Task: estimate the DFT-r2SCAN result for a Pb dopant on a Si site (Pb(Si)) (6-fold site) in Sc₂ZrNi₄Si₄ [No. 71] (1/16 substitution).
Answer: average DOS within approximately ±0.4 eV of the Fermi level 0.509 states/eV per atom

Q: What does DFT-PBEsol give for a neutral Ga vacancy in LaCuGa [P31m] (27-atom cell)?
A: The average DOS within approximately ±0.4 eV of the Fermi level is 0.647 states/eV per atom.

Q: What does HSE03 give for a N dopant on an O site (N(O)) (next to 2 W) in IrWO₅ [No. 38] (5% N-doped)?
A: The average DOS within approximately ±0.4 eV of the Fermi level is 0.208 states/eV per atom.

Q: What does DFT-r2SCAN give for a W dopant on a Ta site (W(Ta)) in TaNb₂Ru₅ [No. 55] (1/4 substitution)?
A: The average DOS within approximately ±0.4 eV of the Fermi level is 0.492 states/eV per atom.

Task: estimate the DFT-r2SCAN result for a Mn dopant on a Pd site (Mn(Pd)) in PtPdCu₆ [No. 123] (1/4 substitution).
Answer: average DOS within approximately ±0.4 eV of the Fermi level 0.339 states/eV per atom, spin polarization near the Fermi level -7.58 %, net spin magnetisation per cell 4.723 μ_B and highest spin magnetic moment among all atomic sites 4.123 μ_B

Task: estimate the SCAN+rVV10 result for WZn₆ [No. 225] (remark: doubtful).
Answer: average DOS within approximately ±0.4 eV of the Fermi level 0.471 states/eV per atom

Q: What does DFT-r2SCAN give for a Mg dopant on an In site (Mg(In)) in SrScPt₂In [No. 119] (1/5 substitution)?
A: The average DOS within approximately ±0.4 eV of the Fermi level is 0.599 states/eV per atom.

Task: estimate the OFR2 result for Y12Pb2As7Sb7 [P-1] (close pair).
Answer: average DOS within approximately ±0.4 eV of the Fermi level 0.299 states/eV per atom

Q: What does r²SCAN+SOC give for Ag substituting for Al in Ti2AlN [P63/mmc] (12.5% Ag)?
A: The average DOS within approximately ±0.4 eV of the Fermi level is 0.442 states/eV per atom.

Q: What does DFT-HSE06 give for Au substituting for Al in Pd2Al [Pnma] (1 in 8)?
A: The average DOS within approximately ±0.4 eV of the Fermi level is 0.293 states/eV per atom.

Q: What does r²SCAN+SOC give for an As dopant on a Pd site (As(Pd)) in FeSi-type PdAl (1/16 substitution)?
A: The average DOS within approximately ±0.4 eV of the Fermi level is 0.214 states/eV per atom.

Task: estimate the DFT-PBEsol result for a neutral La-on-Au antisite in LaAuAl [Imm2] (24-atom cell).
Answer: average DOS within approximately ±0.4 eV of the Fermi level 0.717 states/eV per atom

Task: estimate the BEEF-vdW result for a Zn dopant on an Au site (Zn(Au)) (site 2 of 4) in Pt₂PdAu₉ [No. 123] (1/18 substitution).
Answer: average DOS within approximately ±0.4 eV of the Fermi level 0.347 states/eV per atom

Q: What does DFT-PBEsol give for V₆Ni₃Pt [No. 38]?
A: The average DOS within approximately ±0.4 eV of the Fermi level is 0.954 states/eV per atom.

Task: estimate the DFT (LDA) result for neutral Li on the Rh site (Li(Rh)) in full-Heusler LiRhGa₂ (calculated in a cell of 64 atoms).
Answer: average DOS within approximately ±0.4 eV of the Fermi level 0.356 states/eV per atom

Q: What does DFT-r2SCAN give for a Zn dopant on a Mn site (Zn(Mn)) in MnAl₁₂ [No. 204] (1/4 substitution)?
A: The average DOS within approximately ±0.4 eV of the Fermi level is 0.337 states/eV per atom.

Q: What does HSEsol give for a neutral Pd vacancy in Ti6PdAu [Pm-3] (32-atom cell)?
A: The average DOS within approximately ±0.4 eV of the Fermi level is 0.713 states/eV per atom.

Task: estimate the r²SCAN+SOC result for an In dopant on a Mg site (In(Mg)) in SrMg₂Rh [No. 63] (1/16 substitution).
Answer: average DOS within approximately ±0.4 eV of the Fermi level 0.499 states/eV per atom

Task: estimate the DFT-HSE06 result for keithconnite (Pd₂₀Te₇).
Answer: average DOS within approximately ±0.4 eV of the Fermi level 0.324 states/eV per atom

Q: What does r²SCAN+rVV10 give for a vanadium dopant on a Ga site in MAX-phase Ti₂GaN (1/8 substitution)?
A: The average DOS within approximately ±0.4 eV of the Fermi level is 0.438 states/eV per atom, the spin polarization near the Fermi level is -2.19 %, the net spin magnetisation per cell is 2.422 μ_B and the highest spin magnetic moment among all atomic sites is 2.157 μ_B.

Task: estimate the DFT-r2SCAN result for an O dopant on a C site (O(C)) (site 1 of 2) in Ti₅V₂C₃ [No. 166] (1/12 substitution) (remark: doubtful: the cells may differ in a second way, such as a distortion that only some of them made, so their differences needn't come from the stated change).
Answer: average DOS within approximately ±0.4 eV of the Fermi level 0.748 states/eV per atom

Task: estimate the r²SCAN+SOC result for a neutral Rh vacancy (V(Rh)) (site 1 of 4) in Nb₂Rh₉Zn [No. 123] (calculated in a cell of 48 atoms).
Answer: average DOS within approximately ±0.4 eV of the Fermi level 0.828 states/eV per atom

Task: estimate the DFT-PBEsol result for a Co dopant on an Ir site (Co(Ir)) in MgNbIrNi [No. 216] (1/8 substitution).
Answer: average DOS within approximately ±0.4 eV of the Fermi level 0.868 states/eV per atom

Q: What does r²SCAN+SOC give for Zr₂TiIr₂RhIn₃ [No. 38] (remark: doubtful: the average over energy may be far from the value at the Fermi level itself, and can even change the other way)?
A: The average DOS within approximately ±0.4 eV of the Fermi level is 0.427 states/eV per atom.